First-principles data

1. HfTi7Zn4N4 in P-3m1, middle pair: OFR2 density of states within about 0.4 eV of the Fermi energy 0.505 states/eV per atom
2. La5Si3O in Fmmm, N substituting for O, 1 in 4: r2SCAN+D3(BJ)-ATM substitution energy 3.08 eV
3. TeAsI in C2/m, point defect Li(i)[0], 36-atom cell, chemical potentials of the pure elements: HSE06+D3(BJ) (remark: doubtful: it includes the strain energy of another functional's geometry) defect formation enthalpy ΔHf -1.24 eV
4. NiCu in C2/m, (001) surface, 15.4 Å film: PBEsol calculated E_gap 0.00 eV
5. Ba2YMoO6 in Fm-3m, Co substituting for Y, 1 in 4: r2SCAN (remark: doubtful: the cells may be in different spin or electronic states, so their differences needn't come from the stated change) substitution energy 5.27 eV
6. EuIrSn2 intermetallic in Cmcm: r2SCAN formation energy from the elements -0.67 eV per atom
7. V4WIr5 intermetallic in P4/mmm, (110) surface plane, 3.9-Å-thick slab: PBEsol surface energy 3.35 J m⁻²
8. MnAu7 intermetallic in C2/m: PBEsol density of states within about 0.4 eV of the Fermi energy 0.338 states/eV per atom, spin polarisation of the electronic states near the Fermi level -9.22 %, maximum local spin moment 4.102 Bohr magnetons